DFT results

crystal	symmetry	theory	volume [Å³/atom]
Mg$_3$HfO$_5$	P-1, no. 2	DFT-r2SCAN	10.4